crystal & symmetry & system & method & remark & result \\
\hline
reaction of HF with In(OH)$_{2}$(H$_{2}$O)–AsH$_{2}$ (model compound for InAs) that cleaves the In–As linkage in aqueous solution & - & 4 additional explicit water molecules, 1 M etchant, alternative to the lowest pathway found, incoming group binds to the metal first & PBE0-D3(BJ)/SMD//B3LYP-D4 & this method missed its lab check; the metal has fewer neighbors than in many solids, so may react far more easily than its film; the metal may hold too few waters; ωB97M-V's barriers on metals are below measured ones & Gibbs free energy barrier at 25 °C (largest rise from the reactants or any preceding minimum) 97.4 kJ/mol \\
atomic H adsorbed on Ru(10-15) precovered with 3.0 tmm per nm² & - & 1.35 nm² cell, tmm: trimethylenemethane & RPBE//rev-vdW-DF2 & the same calculation in rev-vdW-DF2 missed its lab check on clean surfaces; the search may have missed a lower arrangement of the layer & E$_{f}$ [reference species: H$_{2}$(g)] -0.30 eV; ΔΔE_ads vs. clean surface (positive = weaker binding) 0.23 eV \\
Si–C bond breaking by OH⁻ ions in aqueous solution for Si(OH)$_{3}$–CF$_{3}$, a cluster model of an unexposed or plasma-treated low-k dielectric film & - & 3 added explicit waters, c(etchant) = 1 mol/L, along the associative path & B3LYP-D4/C-PCM & this method missed its lab check & free-energy increase ΔG at 25 °C between the two states identified by ωB97M-V as setting the barrier 63.6 kJ/mol \\
ferroelectric Pca2_1 ZrO$_{2}$(001) film sandwiched between Zr-terminated ZrB$_{2}$(0001) electrodes under short-circuit conditions & - & 8 cation layers, mismatch taken up by straining the AlB$_{2}$-type ZrB$_{2}$, abrupt interfaces, no domain walls, P = 0 taken at cubic fluorite & r2SCAN+rVV10 & not checked against measurements; the film became distorted at an interface & electric field in the film perpendicular to the interfaces (positive in the polarisation direction) -2.3 MV/cm \\
the reaction AlCl3* → AlCl2* + Cl* on Al-terminated RuAl(100) precovered with 1.9 PF3 per nm² & - & 1.07 nm² cell & harmonic transition-state theory on RPBE//rev-vdW-DF2 & may be too fast, as any rise to the separated fragments isn't counted & log₁₀ of the forward rate constant k$_{f}$ (s⁻¹) at 200 °C 8.3; log₁₀ of the forward rate constant k$_{f}$ (s⁻¹) at 300 °C 9.1; log₁₀ of the forward rate constant k$_{f}$ (s⁻¹) at 400 °C 9.7; common logarithm of the reaction probability per surface collision from the gas phase at 300 °C, layer blocking not included 0.0 \\
MgCl$_{2}$(10-14) facet & - & ligand transfer Cl* + Zn(C2H5)2 → C2H5* + ZnCl(C2H5), which hands C2H5 to a top Mg atom (originally bonded to 5 Cl), A = 1.56 nm² per surface cell & RPBE//r2SCAN+rVV10 & r2SCAN+rVV10 missed its lab check on barriers; a lower path may exist; the product has a lower form; the saddle may be that of another motion & overall activation energy with desorption included, taken as the largest climb from any state to a later one 1.77 eV \\
alpha-quartz SiO$_{2}$ & P3$_{2}$21 & $\mathrm{Ag_{Si}}$ defect, total magnetic moment 1 μB for q = 0 and 0 μB for q = -1 & HSE06 & a lower electronic state was found; from an extrapolated curve; such barriers missed their lab check, and real ones can be far lower & classical barrier for hole capture at charge state -1 (configuration-coordinate diagram) 0.60 eV \\
periclase (MgO) & - & nearest-neighbor $\mathrm{F_{O}}$–$\mathrm{Ga_{Mg}}$ pair, charge +1, spin 1/2, about C4v symmetry, nucleus: O with 6 Mg at 2.07 to 2.11 Å, 4.66 Å from the atom with the most spin, mean of 4 alike & HSE06 & this charge is never the stable one & isotropic ¹⁷O HFCC -3.95 MHz; anisotropic ¹⁷O hyperfine coupling constant b (A∥ = a + 2b) -0.35 MHz; ¹⁷O quadrupole coupling constant 0.13 MHz; EFG asymmetry (V$_{xx}$ − V$_{yy}$)/V$_{zz}$ 0.04; net spin within the atom's Voronoi cell 0.002 electrons; site-projected net spin of p character (PAW sphere) 0.001 electrons \\